{"compound": "Nb2NiPt", "space_group": "#10", "system": "superlattice period 2 + 2", "method": "DFT (PBEsol)", "electronic density of states near the Fermi level (within about 0.4 eV) [states/eV per atom]": 0.910}